crystal	system	method	mean bond length from Y to the ligand's carboxyl O [Å]	mean bond length from Y to water [Å]	number of hydrogen bonds donated to the outer waters	number of hydrogen bonds accepted from the outer waters
aqueous [Y(C₃H₃O₄)(H₂O)₇]²⁺ ion	square antiprismatic, singlet, ligand bound by 1 carboxyl O, protonated at carboxyl O; ligand, in any protonation state: malonate	B3LYP-D4/C-PCM with 12 explicit outer waters	2.339	2.422	11	4